First-principles data

When In–O bond cleavage in In(OH)2(H2O)-OIn(OH)2(H2O) (a cluster model of In2O3) by HCl in aqueous solution (3 more waters included explicitly, 1 mol dm⁻³ etchant with its components already associated, metal first takes up the new ligand) is calculated with ωB97M-V/C-PCM//B3LYP-D4 (remark: this method missed its lab check; the metal has fewer neighbors than in many solids, so may react far more easily than its film; the metal may hold too few waters; ωB97M-V's barriers on metals are below measured ones; forms with a further bridge, which can be much lower, were left out), the effective activation Gibbs energy at 25 °C (maximum rise above the lowest preceding minimum, reactants included) is 38.8 kJ mol⁻¹ and the log10 of the per-bond transition state theory rate in s⁻¹ at 25 °C with 1 M preformed etchant complex is 6.0.
When the reaction La-O-H* + Hf(NMe2)4 → La-O-Hf(NMe2)3* + HNMe2 (next cycle's ligand exchange; following O-H* + LaCp3 → O-La(C5H5)2* + CpH and then O-La(C5H5)2* + H2O → O-La(C5H5)(OH)* + CpH and then O-La(C5H5)(OH)* + H2O → O-La(OH)2* + CpH; the grafted La is bonded to two O and two OH of the surface) on α-cristobalite SiO2(101) with 4.9 single silanols per nm² (1.63 nm² cell) is calculated with rev-vdW-DF2//r2SCAN+rVV10 (remark: r2SCAN+rVV10 missed its lab check on barriers; a barrierless path may exist; a lower path may exist), the apparent barrier referenced to separated reactants is -1.57 eV, the reverse activation energy from the adsorbed products is 1.16 eV and the energetic span δE, max(Ej − Ei) with state j after state i, desorption included is 1.12 eV.
When the aqueous-phase Ge–Ge cleavage reaction of Ge(OH)3-GeH3 (a cluster model for Ge) with F⁻ (3 extra explicit H2O, [etchant] = 1 M, associative pathway) is calculated with PBE0-D3(BJ)/SMD//B3LYP-D4 (remark: this method missed its lab check), the free energy of the pre-reaction complex with respect to the isolated reactants at 25 °C is 24.1 kJ mol⁻¹, the ΔG(INT1, adduct) at 25 °C relative to separated reactants is 40.3 kJ mol⁻¹, the Gibbs free energy ΔG at 25 °C of the second transition state, in which the Ge–Ge bond breaks, referenced to infinitely separated reactants is 123.8 kJ mol⁻¹, the Gibbs energy of the 2nd intermediate with respect to the infinitely separated reactants at 25 °C (bond ruptured, new group attached to the centre) is 115.8 kJ mol⁻¹, the free energy of the third activated complex (H transfer) relative to the sum of the individual reactant free energies at 25 °C is 124.5 kJ mol⁻¹ and the Gibbs free energy of the product complex relative to the separated reactants at 25 °C is 31.7 kJ mol⁻¹.
We ran r2SCAN meta-GGA on an O atom (bonded to 2 Ga and 1 Zn; 2.50 Å from the defect) at an O vacancy holding two H (charge 0; as two H on metals; the missing O was bonded to 2 In and 1 Ga; nearest metals In at 1.8 Å, Ga at 1.8 Å, In at 2.3 Å, Ga at 3.1 Å and Ga at 3.2 Å) in amorphous In-Ga-Zn oxide (In:Ga:Zn = 1:3:2) (remark: not checked against measurements; a learned potential made the glass; with the core hole its sign may differ) and found that its initial-state oxygen 1s core-electron binding energy minus its mean value in the film without defects is 0.26 eV and its ΔEB(O 1s, initial state) with respect to the same site in the defect-free cell is -0.08 eV.
We ran PW6B95-D3(BJ)//ωB97X-D3(BJ) on the gas-phase ligand exchange CoCp2 + AlH3 → CoHCp + AlH2Cp (remark: not checked against measurements) and found that its enthalpy of reaction at 298 K is 74.9 kJ mol⁻¹.
When the superlattice extrinsic stacking fault on (111) in Pt3Ti (Pm-3m) (with a shift of 1/3[-1-12] on each of two neighbouring planes) is calculated with PBEsol on r2SCAN geometries (remark: the same calculation in r2SCAN missed its lab check), the fault energy per unit area is -76.3 mJ/m².
We ran ωB97M-V//ωB97X-D3(BJ) on the gas-phase abstraction SiHCl3 + H → SiHCl2 + HCl (remark: this method missed its lab check on activation energies) and found that its enthalpy of the doublet transition state relative to the separated reactants at 298 K is 77.0 kJ mol⁻¹.
When an O atom (bonded to 2 In, 1 Ga and 1 Zn; 2.61 Å from the defect) at interstitial H (charge -1; as H on metal; nearest metals In at 1.8 Å, Zn at 2.7 Å, Zn at 2.7 Å, Ga at 2.9 Å and Ga at 3.3 Å) in InGaZnO4 in a low-density amorphous state at 5.24 g/cm³ is calculated with r2SCAN meta-GGA (remark: not checked against measurements; a learned potential made the glass; usually not the lowest form at this charge; without the cell's charged background, about 0.2 eV higher per unit of positive charge; with the core hole its sign may differ), the initial-state oxygen 1s core-electron binding energy minus its mean value in the film without defects is 0.54 eV and the ΔEB(O 1s, initial state) with respect to the same site in the defect-free cell is -0.08 eV.
We ran LAK ΔSCF on r2SCAN geometries on an O atom (neighbours In at 2.10 Å (which has 6 O), In at 2.14 Å (6 O), In at 2.18 Å (6 O); 3.24 Å from the defect) at interstitial H (charge -1; as H on metal; nearest metals In at 1.8 Å, Zn at 1.8 Å, In at 2.8 Å, Zn at 2.8 Å and Zn at 3.0 Å) in amorphous In-Ga-Zn oxide (In:Ga:Zn = 3:1:2) (remark: not checked against measurements; a learned potential made the glass; usually not the lowest form at this charge; includes a lasting rearrangement of the glass; without the cell's charged background, about 0.2 eV higher per unit of positive charge) and found that its O 1s core-level shift (CLS) from the mean O binding energy in the pristine film is -0.75 eV.
When the reaction SiH2Cl* + H* → SiH2* + HCl(g) (elimination from an adsorbed fragment; the group's Cl leaves with the other site's H, and its Si atom bonds to that site) at two neighbouring rebonded atoms at a step's foot (Si-SiH2Cl and Si-H) on otherwise H-covered Si(001)-2×1 with rebonded SB steps (4.73 nm² cell) is calculated with HSE06-D3(BJ)//r2SCAN+rVV10 (remark: not checked against measurements), the activation barrier is 2.86 eV and the reverse activation energy from the adsorbed products is 1.04 eV.
We ran PBEsol (partly with r2SCAN force constants) + T-matrix and Boltzmann transport on a substitutional B impurity at the Mg site (B_Mg) in rock-salt MgO (defect charge +1, B in a relaxed off-site position, scattering by free carriers excluded, 1e20 defects per cm³, at 300 K within the RTA) (remark: the same calculation in r2SCAN missed its lab check on dopants that give free carriers; the defect's scattering is probably a little low) and found that its frequency up to which the spectral thermal conductivity integrates to 50% of κ_lat is 5.3 THz and its MFP below which phonons contribute 50% of the lattice thermal conductivity is 32 nm.
When a surface W atom (bonded to 10 W, and to Cl of the adsorbate; 0.1 Å above the adsorbate-free surface's top heavy atom) beside intact adsorbed SiMe3Cl on bare W(110) (coverage 0.88 per nm²) is calculated with RPBE ΔSCF on r2SCAN+rVV10 geometries (remark: its lab check passed, but had no case like this; at best metastable, as a reacted form is lower), the EB(W 4f7/2) (EF = 0, calibrated to one experimental line) is 31.28 eV and the W 4f7/2 CLS relative to the substrate component is -0.11 eV.